First-principles data

According to Boltzmann equation in r²SCAN+U, Cu3WO6 (Pa-3) (temperature: 300) (remark: without scattering by spins) has a directionally averaged κL at 300 K (BTE, r2SCAN+U) of 1.50 W/(m K), a smallest principal value of the lattice thermal conductivity tensor at 300 K from the Boltzmann transport equation with r²SCAN+U of 1.50 W/(m K) and a κ_lat anisotropy ratio (max/min) at 300 K from BTE calculations using r2SCAN with a Hubbard U correction of 1.00.